Computed values

Bi$_2$Te$_2$Se, 2D slab, bilayer, one layer rotated by 180°, Te directly above Te
functional: PBE+D3(BJ)
calculated direct band gap: 0.856 eV

BiSbTe$_3$, 2D slab
functional: PBE+D3(BJ)
calculated direct band gap: 1.047 eV

GaInSeTe, 2D slab, bilayer, parallel stacking, Se above a hollow site
functional: HSE06@PBE
calculated direct band gap: 1.700 eV

Y$_2$Te$_2$Se, 2D slab, 2L, parallel, top-layer Te over bottom-layer Y
functional: HSE
calculated direct band gap: 1.936 eV

HfSSe, 2D slab, bilayer, one layer rotated by 180°, S directly above S
functional: LDA
calculated direct band gap: 1.389 eV

In$_2$SeS, 2D slab, 180°-twisted bilayer with Se in the hollow position
functional: r2SCAN+rVV10
calculated direct band gap: 1.593 eV

WSeTe, 2D slab, 2L, parallel, top-layer Se over bottom-layer Te
functional: HSE06@PBE
calculated direct band gap: 1.445 eV

InTe, 2D slab
functional: PBEsol+D3
calculated direct band gap: 1.518 eV

MoSeTe, 2D slab, bilayer, one layer rotated by 180°, Te directly above Se
functional: PBE+SOC
calculated direct band gap: 0.672 eV

PtSe$_2$, 2D slab, untwisted bilayer, Se over a subsurface Se site of the other layer
functional: HSE06@PBE
calculated direct band gap: 1.277 eV

InSbSe$_2$Te, 2D slab, bilayer, one layer rotated by 180°, Te directly above Se
functional: PBE+D4+SOC
remark: doubtful: the gap is so narrow that the bands may be crossed or inverted
calculated direct band gap: 0.538 eV

CdBr$_2$, 2D slab
functional: LDA
calculated direct band gap: 3.267 eV

Bi$_2$Se$_3$, 2D slab, untwisted bilayer, Se over a subsurface Se site of the other layer
functional: PBE+D4
calculated direct band gap: 0.568 eV

MoS$_2$, 2D slab, bilayer, one layer rotated by 180°, S directly above S
functional: rev-vdW-DF2
calculated direct band gap: 1.795 eV

Ga$_2$TeSe, 2D slab, bilayer, one layer rotated by 180°, Se directly above Ga
functional: HSE06@PBE
calculated direct band gap: 1.597 eV

Sb2SSeTe, sheet
functional: PBE+D3(BJ)
calculated direct band gap: 1.080 eV